DFT results

a-InZnO (In:Zn = 5:1), O atom (bonded to 3 In at 2.13 to 2.21 Å), quenched structure 4, no defects | LAK on r2SCAN geometries (remark: such values missed their lab check; a learned potential made the glass) | quadrupole coupling C_Q of ¹⁷O -2.05 MHz
amorphous In2O3, O atom (bonded to 4 In; 2.63 Å from the defect) at interstitial H (charge -1; as a hydroxyl; nearest metals In at 2.5 Å, In at 2.6 Å, In at 2.8 Å, In at 2.9 Å and In at 3.3 Å) | r²SCAN (remark: such values missed their lab check; a learned potential made the glass; it may ionize in a larger cell; metals trap two of the electrons, and in HSE06 such forms are almost never as stable as charge +1) | quadrupole coupling C_Q of ¹⁷O 4.16 MHz | field-gradient asymmetry η 0.19